First-principles data

When V_O–2H complex near the interface of a-La2O3 on a-SiO2 (distance from interface 1 into the amorphous La2O3: 1.8 Å) is calculated with r2SCAN meta-GGA (remark: one site in one model; the passivant doesn't stay bonded at the defect; the defect moves or rebonds away from this site; includes a wider rearrangement of the stack; an unsure charge correction; its depth differs with its charge; the same calculation in HSE06 missed its lab check), the Et − Ev (+4/+2), a-La2O3 is 2.06 eV.